1. Y₄Zn (C2/m): r2SCAN avg. Bader charge (Y) 0.58 e, avg. Bader charge (Zn) -2.12 e
2. InCrAsO₆ (P4₂nm): HSE06 theoretical minimum direct band gap 1.72 eV
3. Zr₅CoBi₃ (P6₃/mcm): r2SCAN net magnetization 0.00 μB/atom
4. V₃Co₂Pt₃ (Pmmm): r2SCAN theoretical energy gap 0.00 eV